an unsupported 8-cation-layer HfO₂ (100) slab cleaved from the tetragonal P42/nmc phase (indexed on a 3.6 × 3.6 × 5.2 Å cell, 2×1 cell, bare) was studied in r²SCAN+rVV10 (remark: not checked against measurements; it may have no barrier to the lower form; only metastable), where its mean QTAIM charge of the cations in cation plane 1 from the surface with the higher vacuum level equals 2.57 e, its mean QTAIM charge of the cations in cation plane 2 from the surface with the higher vacuum level equals 2.65 e, its mean QTAIM charge of the cations in cation plane 3 from the surface with the higher vacuum level equals 2.66 e, its mean QTAIM charge of the cations in cation plane 4 from the surface with the higher vacuum level equals 2.67 e, its mean QTAIM charge of the cations in cation plane 5 from the surface with the higher vacuum level equals 2.67 e and its mean QTAIM charge of the cations in cation plane 6 from the surface with the higher vacuum level equals 2.67 e.
Within r²SCAN+rVV10, a substrate-free ZrO₂ film 6 cation layers thick, cut parallel to the (100) plane of the non-polar Pbcn crystal (indexed on a 5.0 × 5.6 × 5.2 Å cell, with 1 × (O replaced by NH) on each face per 29 Å² cell) (remark: not checked against measurements; the Pbcn crystal isn't quite a minimum; it may have no barrier to the lower form; only metastable) is found to have an average Bader charge on the cations of cation plane 1, counting inwards from the surface (mean of the two sides) of 2.55 e, an average Bader charge on the cations of cation plane 2, counting inwards from the surface (mean of the two sides) of 2.63 e and an average Bader charge on the cations of cation plane 3, counting inwards from the surface (mean of the two sides) of 2.68 e.